With r2SCAN ΔSCF on r2SCAN+rVV10 geometries, we obtain for a surface Ta atom (bonded to 3 N, and to O of the adsorbate; level with the adsorbate-free surface's top heavy atom; one of 3 alike) beside reacted iPrOH (split into C3H7O (on Ta) and H (on Ta)) on bare θ-TaN(0001), ending in Ta (adsorbed at an areal density of 1.12/nm²) (remark: its lab check passed, but had no case like this; the surface is metastable, as it has a lower form; other products may be lower) a core-level Ta 4f7/2 binding-energy shift (relative to the substrate's own line) of -0.63 eV, an initial-state part of the Ta 4f7/2 shift (relative to the substrate's own line) of -0.18 eV and a final-state (screening) part of the Ta 4f7/2 shift (relative to the substrate's own line) of -0.45 eV.